Calculated properties

Within PBEsol, RuPt intermetallic [P4/mmm] is found to have a volume per atom of 14 A^3/atom.
PdNi2Al intermetallic [P4/mmm] (ε_[001] = -1%, uniaxial) was studied in PET-OMat-S (machine-learned potential), where its E(ε) − E(0) equals 0.482 meV/atom and its uniaxial stress (tension positive) equals -1.231 GPa.
the zinc mercury selenide ZnHgSe2 [Cm] (+2% strain along [001], no Poisson relaxation) was studied in r2SCAN, where its mean distance to the closest neighbouring atom equals 2.529 Å, its shortest bond length from Se to its first coordination sphere equals 2.462 Å and its longest center-to-vertex distance in the Se coordination polyhedron equals 2.694 Å.
Within PET-MAD-S 1.6 (machine-learned potential), Al5P3Sb2 [R3m] is found to have a c44 of 34.20 GPa, a νH of 0.264, a HV (empirical estimate) of 5.601 GPa, a longitudinal acoustic velocity (polycrystalline average) of 5.939 km/s, an aggregate shear-wave velocity VS of 3.362 km/s and a θD from the mean sound velocity of 386.7 K.
GaCl2I [C2/m] was studied in HSE06+D3, where its volume per atom equals 37 A^3/atom.
the platinum lithium boride Pt2LiB [P-3m1] was studied in HSE06, where its volume per atom equals 14 A^3/atom.
1T-tin diselenide (sheared by +2.25% between the [11-20] and [0001] axes) was studied in rVV10 (remark: doubtful: it relaxed to a cell whose proportions differ from the given one's by over 8%), where its lowest zone-centre optic mode frequency (negative when imaginary) equals 115.9 cm⁻¹.
Within r2SCAN, Ba2N2Br [C2/c] is found to have a lowest zone-centre optic mode frequency (negative when imaginary) of 57.84 cm⁻¹.
Co4V4SiGe3 [P-43m] was studied in revM11, where its calculated lowest direct band-gap energy E_dir equals 6.336 eV.
SrMgAgSn2 intermetallic [I-4m2] was studied in r2SCAN, where its cell parameter a equals 4.643 Å, its unit-cell parameter c equals 12.31 Å, its mass per unit volume equals 5.723 g/cm3 and its mean distance to the closest neighbouring atom equals 2.988 Å.
AgLi3Si2O6 [P2_1] was studied in r2SCAN, where its hole effective mass (harmonic mean over directions) equals 3.071 m0.
wurtzite BeO [P63mc] (+2% uniaxial strain along [1-100]) was studied in Tersoff (force field), where its E(ε) − E(0) equals 3.986 meV/atom and its uniaxial stress (tension positive) equals 8.591 GPa.